Computed values

Compound  Case  Functional  Remark  Result
H-terminated 4H-SiC(000-1) (one H per surface C atom)  etch step (*Si)2CH2 + H(g) → (*Si)CH3 + *Si• (H• breaking the C-Si back bond, from the C side; once the site has reacted with 1 H2), cell area 0.98 nm²  r²SCAN+rVV10  on the hexagonally stacked one of this polytype's two terraces; charges from the smooth valence density  Bader charge of the reacting Si atom at the transition state 2.51 e; Bader charge of the reacting C atom at the transition state -1.10 e; Bader charge of the reacting H atom at the transition state -0.11 e
bare β-Si3N4(0001)  reaction Ti(NMe2)4 → Ti(NMe2)3* + NMe2* (dissociative adsorption), cell area 1.50 nm²  r²SCAN+rVV10  charges from the smooth valence density  Bader charge on the reacting Si atom in the transition state 3.05 e; Bader charge on the reacting Ti atom in the transition state 2.01 e
amorphous SiO2 with 1.4 free OH per nm²  etch step (*O)Si(OH)3 + H2O(g) → *OH + Si(OH)4(g) (H2O breaking the last Si-O back bond; once the site has reacted with 2 H2O), at the Si that starts bonded to O at 1.62, O at 1.63, O at 1.63 and O at 1.64 Å, whose 1.64 Å bond breaks, 1.45 nm² cell  r²SCAN+rVV10  one patch of a glass that a learned potential made; one site of one small amorphous model; the surface is metastable, as it has a lower form; charges from the smooth valence density  Bader charge of the reacting Si atom at the transition state 3.22 e; Bader charge of the reacting H atom at the transition state 0.70 e